{"formula": "InAlMgSiO6", "sg": "R3", "xc": "MACE-MPA-0 (machine-learned potential)", "cell volume per atom [Å³/atom]": 9.9}
{"formula": "TlKBr2", "sg": "R-3m", "xc": "SOGGA11-X", "cell volume per atom [Å³/atom]": 37.8}